Simulation summary

O vacancy with added H near the amorphous Al2O3/amorphous InGaZnO4 interface (5.1 angstroms inside the Al2O3 (amorphous) from interface 2) was studied in r2SCAN (remark: one site in one model; includes a wider rearrangement of the stack; a lower structure may be missing; the passivant doesn't stay bonded at the defect; its depth differs with its charge; not checked against measurements), where its binding energy (positive if bound) relative to interstitial H 5.2 Å into the amorphous Al2O3 (Fermi level at the VBM of amorphous InGaZnO4) equals -0.10 eV, its binding energy (positive if bound) relative to interstitial H 5.2 Å into the amorphous Al2O3 (Fermi level at mid-gap of amorphous InGaZnO4) equals -0.10 eV and its binding energy (positive if bound) relative to interstitial H 5.2 Å into the amorphous Al2O3 (Fermi level at the CBM of amorphous InGaZnO4) equals -0.10 eV.